crystal & space group & method & bulk modulus K [GPa] \\
\hline
tetragonal PdSrGeSi$_2$ & I4mm, no. 107 & r²SCAN & 87 \\
monoclinic MoNb$_{15}$O$_{40}$F & C2, no. 5 & r²SCAN & 169 \\
rhombohedral AlGa$_2$Pd$_4$Sc & R$\bar{3}$m, no. 166 & r²SCAN & 146 \\
Sr2LaPt & P4/nmm & r²SCAN & 25 \\
ScTi2Se4 & C2/m & r²SCAN & 67 \\
Ni3Rh3Ga2 & Pmmm & r²SCAN & 209 \\
orthorhombic HfS$_2$O$_8$ & Pnma, no. 62 & r²SCAN & 88 \\
rhombohedral Nb$_7$Zr & R$\bar{3}$m, no. 166 & r²SCAN & 158 \\